When a (110) slab of Zn2OSe (space group I-42d) (7.2 Å thick) is calculated with DFT (r2SCAN), the theoretical electronic band gap is 1.76 eV.
When HfNbS2Te2 (space group P2/m) is calculated with PET-MAD-S 1.6 (machine-learned potential) (remark: doubtful: it includes the strain energy of another functional's geometry), the formation enthalpy is -1.12 eV per atom.
When SrMg2Zn2O5 (space group C2/m) is calculated with SCAN+rVV10, the theoretical electronic band gap is 2.54 eV.
We ran DFT (r2SCAN) on BaMg2S3 (space group Immm) and found that its volume per atom is 23.1 Å^3/atom.
We ran PBEsol+DMFT on neutral v_O (site 2 of 2) in Mg5NiO6 (space group C2/m) (periodic cell with 36 atoms) and found that its maximum dynamically screened moment of a d shell in the paramagnetic state is 1.898 Bohr magnetons and its largest instantaneous d-electron local moment is 1.926 Bohr magnetons.
When a neutral Si interstitial in Hf3Co2NiSi3 (space group P3m1) (36-atom cell, from the pure elements) is calculated with DFT (LDA) (remark: doubtful: it includes the strain energy of another functional's geometry), the formation energy E_f is -1.54 eV.
We ran PBEsol+SOC on a (110) slab of IrNiCu2 (space group P4mm) (3.7 Å thick) and found that its magnetization M is 0.26 μB/atom.
When Cu4GaTe5 (space group R3m) is calculated with PET-OMAD-S (machine-learned potential), the G_VRH is 8.42 GPa, the isotropic Young's modulus in the Voigt–Reuss–Hill (VRH) scheme is 24.08 GPa, the stiffness matrix element C11 is 73.32 GPa, the stiffness matrix element C12 is 53.01 GPa, the stiffness matrix element C13 is 47.09 GPa and the stiffness matrix element C33 is 75.04 GPa.
When the (100) surface of Fe6Ga2Al (space group C2/m) (7.9 Å film) is calculated with r²SCAN+rVV10, the maximum local spin moment is 3.157 Bohr magnetons.
When a (010) slab of Au9Sn (space group C2/m) (4.2 Å thick) is calculated with DFT (r2SCAN), the γ_surf is 0.93 J/m2.
When Fe_Zn in ZnN6 (space group C2) (1 of 4 replaced) is calculated with hybrid DFT (HSE06), the theoretical ε(lowest unoccupied) − ε(highest occupied) is 3.602 eV, the total magnetic moment per cell is 4 Bohr magnetons and the maximum local spin moment is 3.443 Bohr magnetons.
We ran WC on YTaGe (space group I4/mmm) and found that its average DOS within approximately ±0.4 eV of the Fermi level is 0.879 states/eV per atom.
We ran DFT-PBEsol on ordered CoAl0.75Ga1.25 (space group P-43m) and found that its average DOS within approximately ±0.4 eV of the Fermi level is 0.609 states/eV per atom and its alloy formation enthalpy from the Fm-3m parent compounds CoAl2 and CoGa2 is -10.13 meV/atom.
We ran DFT-PBEsol on RuNi2Cu (space group R3m) and found that its volume per atom is 11.5 Å^3/atom.
We ran DFT-PBEsol on Sn5CdTeSe5 (space group Cm) and found that its volume per atom is 26.4 Å^3/atom.
When a (100) slab of AgCd2AlS4 (space group I-42m) (5.7 Å thick) is calculated with hybrid DFT (HSE06), the theoretical electronic band gap is 2.48 eV.